First-principles data

chalcopyrite MgSiAs2 (space group I-42d), Sb substituting for Si, 1 in 16 by r²SCAN → substitutional energy 1.68 eV
Ta3Pd (space group Pm-3n, No. 223), Zn at the Pd position, 1 of 8 replaced by HSE06 → substitutional energy 0.98 eV
Ba2LaRuO6 (space group P-1, No. 2), Rb at the Ba position, 1 of 6 replaced by PBEsol (remark: not the ground state) → substitutional energy 3.19 eV
Sc2S3 (space group Fddd), Pt substituting for Sc (site 1 of 2), 1 in 16 by SevenNet-l3i5 (machine-learned potential) → substitutional energy 4.68 eV
Nb2C (niobium hemicarbide) (space group P-3m1, No. 164), Pb at the Nb position, 1 of 18 replaced by optB88-vdW (remark: doubtful: it includes the strain energy of another functional's geometry) → substitutional energy 3.74 eV
MnAl12 (space group Im-3, No. 204), Sb at the Mn position, 1 of 4 replaced by OFR2 (remark: doubtful: it includes the strain energy of another functional's geometry) → substitutional energy 4.56 eV
4H-carborundum, Zn at the Si position (site 2 of 2), 1 of 16 replaced by MS1 (remark: doubtful: it includes the strain energy of another functional's geometry) → substitutional energy 4.38 eV
Sr2Al3Sn (space group R-3m, No. 166), Ca at the Sr position, 1 of 8 replaced by AM05 (remark: doubtful: it includes the strain energy of another functional's geometry) → substitutional energy -0.03 eV
Zr5MnSb3 (space group P63/mcm), Ti substituting for Zr (8-fold site), 1 in 20 by r²SCAN → substitutional energy 0.48 eV
WIr3 (space group Pm-3m, No. 221), Mo at the W position, 1 of 8 replaced by vdW-DF3-opt2 (remark: doubtful: it includes the strain energy of another functional's geometry) → substitutional energy 0.00 eV
BaSrZnAl (space group R3m, No. 160), K at the Sr position, 1 of 7 replaced by HSE06 → substitutional energy 0.75 eV
PdAuAg6 (space group P-6m2, No. 187), Cu at the Au position, 1 of 6 replaced by r2SCAN+SOC → substitutional energy 0.60 eV
LaY2Ir7Cu2 (space group C2/m, No. 12), Ca at the Y position, 1 of 6 replaced by PBEsol → substitutional energy 1.15 eV
Cd5Zn3S7Se (space group P3m1, No. 156), P at the S position (site 5 of 7), 1 of 21 replaced by r2SCAN+rVV10 → substitutional energy 2.60 eV
alpha-rubidium azide, Cs at the Rb position, 1 of 8 replaced by PBEsol+D3(BJ) (remark: doubtful: it includes the strain energy of another functional's geometry) → substitutional energy -0.02 eV
Cr3Si-type Nb3Rh, Co at the Rh position, 1 of 8 replaced by HSE06 → substitutional energy 2.09 eV